According to r2SCAN, against HSE06's band edges, B$_{\mathrm{Ge}}$ in MgGa$_3$GeN$_5$ (space group #36) has a boron acceptor ionization energy of 0.20 eV and a min(E$_T$ − E$_V$, E$_C$ − E$_T$) for the deepest defect level of 0.20 eV. According to a hydrogen-like model (on r2SCAN's band mass), B$_{\mathrm{Si}}$ in BeAl$_2$SiP$_4$ (space group #7) (remark: a hydrogen-like estimate) has a boron acceptor ionization energy of 0.09 eV and a min(E$_T$ − E$_V$, E$_C$ − E$_T$) for the deepest defect level of 0.09 eV.